Simulation summary

[r²SCANh] rhombohedral MgZrN2 [#166]: mean atomic volume = 11.4 A^3/atom
[r²SCAN] orthorhombic SrY2PO2N3 [#42]: rigidity modulus = 104 GPa, Young's modulus = 256 GPa